{"formula": "clean Cu(110)", "case": "reaction C4H9S* → C4H8 + SH* at a full inhibitor layer of butanethiol (bound by BuSH → C4H9S* + ½ H2; 5.6 per nm²), supercell area of 1.08 nm²", "xc": "transition-state theory on optB88-vdW//r2SCAN+rVV10", "remark": "r2SCAN+rVV10 missed its lab check on layers' densities and losses; other bonds change too; with estimated vibrations", "Arrhenius E_a,fwd at 250 °C [eV]": 1.58, "base-10 logarithm of the forward rate constant in s⁻¹ at 250 °C": -1.7}
{"formula": "clean W(110)", "case": "reaction Mo(NMe2)4 → C8H23MoN4* + H* (by C-H scission; Mo(NMe2)4 = tetrakis(dimethylamido)molybdenum) at a full inhibitor layer of butanethiol (bound by BuSH → C4H9S* + ½ H2; 6.1 per nm²), less one molecule per cell,, 1.48 nm² supercell, gas pressure 10 Pa", "xc": "transition-state theory on optB88-vdW//r2SCAN+rVV10", "remark": "not checked against measurements; from a constrained structure, not a true saddle; the reference layer relaxed to a lower form; with estimated vibrations", "Arrhenius activation energy for reaction from the adsorbed state (250 °C) [eV]": 4.34, "decadic logarithm of the rate coefficient in s⁻¹ for reaction out of the adsorbed state at 250 °C": -33.2, "log10 of the reaction probability per impingement at T = 250 °C": -45.3}
{"formula": "bare cubic TaN(100), distorted", "case": "reaction C4H12NSi* + NH3 → C4H14N2Si + H* at a full inhibitor layer of bis(dimethylamino)dimethylsilane (bound by SiMe2(NMe2)2 → SiC4H12N* + C2H6N*; 1.3 per nm²), 1.54 nm² cell", "xc": "RPBE//r2SCAN+rVV10", "remark": "r2SCAN+rVV10 missed its lab check on layers' densities and losses; from a constrained structure, not a true saddle; its electronic state is in doubt; the ideal slab's distortion is peculiar to this cell", "E_TS − E(separated reactants) [eV]": 2.38}
{"formula": "pristine TiN(100)", "case": "reaction Mo(cht)(CO)3 → Mo(cht)(CO)2* + CO* (and then CO leaves to the gas; Mo(cht)(CO)3 = tricarbonyl(cycloheptatriene)molybdenum) at a full inhibitor layer of ethanol (bound by EtOH → C2H5O* + ½ H2; 6.7 per nm²), less one molecule per cell,, 1.78 nm² supercell, gas pressure 10 Pa", "xc": "transition-state theory on r2SCAN+rVV10", "remark": "not checked against measurements; from a constrained structure, not a true saddle; with estimated vibrations", "log10 of the net rate per site in s⁻¹ at 150 °C, for this reaction in the absence of competing ones": -15.7, "log10 of the net rate per site in s⁻¹ at 250 °C, for this reaction in the absence of competing ones": -13.2, "log10 of the net rate per site in s⁻¹ at 350 °C, for this reaction in the absence of competing ones": -11.6}
{"formula": "a-SiO₂ with an OH site density of 4.1 sites/nm²", "case": "reaction O-H* + RuCpEt(CO)2 → O-Ru(C5H5)(CO)2* + C2H6 (RuCpEt(CO)2 = dicarbonyl(cyclopentadienyl)(ethyl)ruthenium) at a full inhibitor layer of bis(dimethylamino)dimethylsilane (bound by SiMe2(NMe2)2 + H* → SiC4H12N* + C2H7N; 2.1 per nm²), less one molecule per cell,, supercell area of 1.45 nm²", "xc": "r2SCAN+rVV10", "remark": "not checked against measurements; one patch of a glass that a learned potential made; the reference layer relaxed to a lower form; the slab has a lower form", "E_TS − E(separated reactants) [eV]": 1.17, "barrier height measured from the adsorbed state [eV]": 1.94, "increase in TS energy caused by the inhibitor, relative to the uninhibited surface, each at its best site [eV]": 1.05, "energy change of reaction from isolated reactants to adsorbed products [eV]": -0.58, "energy of the separated products relative to the separated reactants [eV]": -0.32}
{"formula": "a-HfO₂ with an OH site density of 6.7 sites/nm²", "case": "bis(tert-butylimido)bis(dimethylamido)molybdenum adsorbed, 2.39 nm² supercell, gas pressure 10 Pa", "xc": "transition-state theory on rev-vdW-DF2//r2SCAN+rVV10", "remark": "not checked against measurements; one patch of a glass that a learned potential made", "base-10 logarithm of the equilibrium fractional coverage of the intact adsorbate at 250 °C, without reactions": -8.9}
{"formula": "a-Al₂O₃ with an OH site density of 7.2 sites/nm²", "case": "reaction O-H* + MoO2Cl2 → O-MoO2Cl* + HCl at a full inhibitor layer of octylphosphonic acid (bound by OctPO3H2 → OctPO3H2*; 4.5 per nm²), 1.11 nm² supercell, gas pressure 10 Pa", "xc": "transition-state theory on ωB97M-V//r2SCAN+rVV10", "remark": "not checked against measurements; an unconfirmed saddle; one patch of a glass that a learned potential made; the reference layer relaxed to a lower form; the slab has a lower form; with estimated vibrations", "decadic logarithm of the rate coefficient in s⁻¹ for reaction out of the adsorbed state at 400 °C": -3.3}
{"formula": "clean Ru(0001)", "case": "tricarbonyl(trimethylenemethane)ruthenium adsorbed on a full inhibitor layer of octylphosphonic acid (bound by OctPO3H2 → PC8H18O3* + ½ H2; 5.7 per nm²), 1.57 nm² supercell, gas pressure 10 Pa", "xc": "transition-state theory on rev-vdW-DF2//r2SCAN+rVV10", "remark": "not checked against measurements; with estimated vibrations", "base-10 logarithm of the equilibrium fractional coverage of the intact adsorbate at 250 °C, without reactions": -11.6}
{"formula": "NH₂/H-terminated Si(100)-(2×1) (one of each per dimer, all NH₂ on the same side of the dimer row)", "case": "reaction N-H* + MoO2Cl2 → N-MoOCl2(OH)*, supercell area of 1.18 nm²", "xc": "optB88-vdW//r2SCAN+rVV10", "remark": "not checked against measurements; other bonds change too", "energy change of reaction from isolated reactants to adsorbed products [eV]": -1.56}
{"formula": "amorphous MoO₃ slab with a surface OH density of 4.1 per nm², modeling the native oxide on molybdenum", "case": "reaction Ru(PhEt)(Et-chd) → C16H21Ru* + H* (by C-H scission; Ru(PhEt)(Et-chd) = (1-ethyl-1,4-cyclohexadiene)(ethylbenzene)ruthenium), supercell area of 1.46 nm²", "xc": "HSE06-D3(BJ)//r2SCAN+rVV10", "remark": "r2SCAN+rVV10 missed its lab check on barriers; a lower path may exist; from a constrained structure, not a true saddle; its electronic state is in doubt; one patch of a glass that a learned potential made", "barrier height measured from the adsorbed state [eV]": 1.62, "E_TS − E(separated reactants) [eV]": -0.58}
{"formula": "amorphous Si3N4 with 4.3 NH2 and 4.3 NH per nm²", "case": "reaction [C2H5S2]* + Ru(tmm)(CO)3 → [C2H5S2]Ru(tmm)(CO)2* + CO (Ru(tmm)(CO)3 = tricarbonyl(trimethylenemethane)ruthenium) at a full inhibitor layer of 1,2-ethanedithiol (bound by ethanedithiol + NH2* → C2H5S2* + NH3; 3.4 per nm²), less one molecule per cell,, 1.16 nm² cell", "xc": "r2SCAN+rVV10", "remark": "an unconfirmed saddle; one patch of a glass that a learned potential made; the reference layer relaxed to a lower form; the slab has a lower form", "Ru–S distance between the reacting atoms in the transition state [Å]": 3.04, "Ru–C distance between the reacting atoms in the transition state [Å]": 2.61}
{"formula": "bare Mo(110)", "case": "MoF6 adsorbed on a full inhibitor layer of butanethiol (bound by BuSH → C4H9S* + ½ H2; 5.9 per nm²), less one molecule per cell,, 1.54 nm² cell, gas at 10 Pa", "xc": "transition-state theory on r2SCAN+rVV10", "remark": "not checked against measurements; with estimated vibrations", "base-10 logarithm of the equilibrium fractional coverage of the intact adsorbate at 400 °C, without reactions": 0.0}